First-principles data

crystal; method; distance to the nearest Al atom (at its lowest site) [Å]; height above the clean surface's outermost atom (at its lowest site) [Å]; Bader charge (at its lowest site) [e]; magnitude of its Hirshfeld spin moment (at its lowest site) [μB]
isolated Ti adatom on Al(111) under 3% biaxial tensile strain; r²SCAN+rVV10; 2.61; 1.93; 0.47; 1.99